DFT results

inward migration of B at the NbSi₂(101̄2) surface with Si termination (1.0 B atoms/nm², from its most stable site up to 2.15 Å deep to that 2.15 to 4.3 Å deep) was studied in r2SCAN+rVV10 on rescaled rev-vdW-DF2 geometries (remark: not checked against measurements; a lower minimum on the outer side makes the barrier from there higher; the saddle leads to a state with a displaced host atom; not the effective barrier, as the route passes a lower minimum that would trap the atom), where its transition-state energy relative to the initial state, excluding zero-point energy equals 1.63 eV.
An N atom (bonded to 1 H at 1.03 Å and 3 Si at 1.79 to 1.90 Å; bonded to the added H; 0.5 Å into the amorphous Si4O5N2 from the interface) at a regular Si-Si bond with added 2 H (charge +2; 0.6 Å into the Si from the interface) in a stack of Si(001) with an overlayer of Si₄O₅N₂ was studied in HSE06 (remark: one small model of the interface), where its ground-state IAO charge of N equals -0.95 e.
Within r2SCAN+rVV10, C2H4 adsorbed on bare hexagonal La2O3(0001) (coverage 0.83 per nm², intact) is found to have an adsorption energy, negative when adsorption is favourable of -0.39 eV.
Within DD-r2SCAN, the complex formed by F incorporated on the O sublattice and Mg incorporated on the Al sublattice in rhombohedral AlLaO₃ (in its lowest form at each charge) (remark: rough, as the host's stress is far from linear; not checked against measurements) is found to have a rate of change with pressure of ET − EV for the (+1/0) level of -5 meV/GPa and a linear pressure coefficient of E_CBM − ε(+1/0) of -3 meV/GPa.